Computed values

With DFT (r2SCAN), we obtain for AlNbTi2C2 (space group P6_3mc) a ρ(300 K) of 36 uOhm cm.
Calculations on Nb2Ti2CN2 (space group Imm2) (on the lattice of Nb2Mo2CN2) with DFT (PBEsol) yield a ρ(300 K) of 39 uOhm cm.
Calculations on Ta4CN3 (space group Pm) with DFT (r2SCAN) yield a ρ(300 K) of 126 uOhm cm.
Calculations on Al3Zn2NiY3 (space group P-62m) with DFT (r2SCAN) yield a ρ(300 K) of 50 uOhm cm.
Calculations on Cu5Ru (space group R32) with DFT (r2SCAN) yield a ρ(300 K) of 22 uOhm cm.
With DFT (PBEsol), we obtain for SnZnTi2 (space group P4/mmm) a ρ(300 K) of 41 uOhm cm.
Calculations on Cu7Ru (space group Fm-3m) with DFT (r2SCAN) yield a ρ(300 K) of 16 uOhm cm.
With DFT (PBEsol), we obtain for Zr2CO (space group R-3m) (at 6 GPa) a ρ(300 K) of 14 uOhm cm.
With DFT (PBEsol), we obtain for LaNiSi2 (space group R-3m) a ρ(300 K) of 18 uOhm cm.
With DFT (r2SCAN), we obtain for Al3CuNiPt (space group P4mm) a ρ(300 K) of 12 uOhm cm.
Calculations on TiTa2N3 (space group Amm2) with DFT (PBEsol) yield a ρ(300 K) of 29 uOhm cm.
Calculations on CuRuW2 (space group Cmmm) with DFT (PBEsol) yield a ρ(300 K) of 14 uOhm cm.
Calculations on CuMoTi (space group P4/nmm) (under biaxial strain of -1.5% in the (100) plane) with DFT (r2SCAN) yield a ρ(300 K) of 12 uOhm cm.
With DFT (r2SCAN), we obtain for Y2TeS (space group R-3m) a ρ(300 K) of 63 uOhm cm.
Calculations on MgAl3 (space group Pm-3m) with DFT (r2SCAN) yield a ρ(300 K) of 4 uOhm cm.
Calculations on LaCd4Ba (space group F-43m) (in the unit cell of BaMg4La) with DFT (r2SCAN) yield a ρ(300 K) of 67 uOhm cm.
With DFT (PBEsol), we obtain for ZrGe (zirconium monogermanide) (space group Fm-3m) a ρ(300 K) of 31 uOhm cm. Experimentally, ZrGe (Pnma) has a resistivity of 61.8 μΩ cm (298 K).
With DFT (PBEsol), we obtain for MoWTa (space group Amm2) a ρ(300 K) of 4 uOhm cm.
Calculations on WTiVSi6 (space group P2) (in the unit cell of ZrTiWSi6) with DFT (PBEsol) yield a ρ(300 K) of 53 uOhm cm.
With DFT (r2SCAN), we obtain for MoVTi6C4 (space group R3m) a ρ(300 K) of 67 uOhm cm.
With DFT (r2SCAN), we obtain for Mo (space group Im-3m) (+1.5% uniaxial strain along [001]) a ρ(300 K) of 6 uOhm cm. Measurements on unstrained Mo (Im-3m) find a resistivity of 5.2 μΩ cm (bulk).
With DFT (PBEsol), we obtain for MgRh2PdB (space group P4/mmm) a ρ(300 K) of 40 uOhm cm.
With DFT (r2SCAN), we obtain for GaAuNi2 (space group P4/mmm) a ρ(300 K) of 32 uOhm cm.
Calculations on NbW2Pt3 (space group P4/mmm) with DFT (r2SCAN) yield a ρ(300 K) of 21 uOhm cm.
Calculations on PtCoSi (space group P4/nmm) with DFT (PBEsol) yield a ρ(300 K) of 24 uOhm cm.
Calculations on Pt2LaSrAs2 (space group P-3m1) with DFT (r2SCAN) yield a ρ(300 K) of 25 uOhm cm.
Calculations on ZnPd2Ba (space group R-3m) with DFT (PBEsol) yield a ρ(300 K) of 12 uOhm cm.
With DFT (PBEsol), we obtain for NbWTa (space group Amm2) a ρ(300 K) of 10 uOhm cm.
With DFT (r2SCAN), we obtain for V2MoSi (space group Ama2) (remark: doubtful) a ρ(300 K) of 98 uOhm cm.
Calculations on La2C (space group P-3m1) with DFT (PBEsol) yield a ρ(300 K) of 43 uOhm cm.
Calculations on OsB (osmium monoboride) (space group I4_1md) with DFT (PBEsol) yield a ρ(300 K) of 21 uOhm cm.
With DFT (PBEsol), we obtain for Sn2Ir2Al (space group P-3m1) a ρ(300 K) of 14 uOhm cm.